DFT results

Formula, System, Method, Remark, Principal ¹⁷⁷Hf hyperfine value (smallest in size) [MHz], Principal ¹⁷⁷Hf hyperfine value (middle in size) [MHz], Principal ¹⁷⁷Hf hyperfine value (largest in size) [MHz]
baddeleyite-type HfO2, "S_O-S_O complex, charge -1, spin 1/2, on the O site with 3 Hf at a mean 2.08 Å and the O site with 3 Hf at a mean 2.08 Å, about C1 symmetry, nucleus: Hf with 7 O at 2.07 to 2.29 Å, 3.09 Å from the atom with the most spin", HSE, "hardly checked against measurements for such a metal; the orbital term is left out, and may be large; the isotropic part lacks core polarization", -1.02, -16.3, -21.5